SevenNet-l3i5 (machine-learned potential) gives the platinum manganese silicide PtMnSi [F-43m] a formation enthalpy of -0.33 eV atom⁻¹.
PBE predicts that Sr2LaRuO6 [R-3] has a formation enthalpy of -2.37 eV atom⁻¹.